Within revTPSS, Ca4PoTe3 (Pm-3m) is found to have an energy of mixing from CaPo and CaTe in the Fm-3m structure of 3.960 meV/atom.